Calculated properties

Crystal	System	Functional	net Bader charge of the hafnium atom in the ground state [e]	Bader atomic charge q(Hf) in the core-hole final state, hole charge counted [e]
hydroxylated (-111) surface of monoclinic HfO2 with 2.3 terminal and 2.3 bridging OH groups per nm²	surface Hf atom (bonded to 6 O and H; 1.6 Å below the adsorbate-free surface's top heavy atom; one of 2 alike) beside intact adsorbed BH3, θ = 0.76 nm⁻²	r2SCAN on r2SCAN+rVV10 geometries	2.63	2.75